When Si_Hf in monoclinic HfO₂ is calculated with HSE06 (remark: some electrons of Si_Hf(-2) may be the host's own), the net spin moment at charge -2 is 0 μ_B.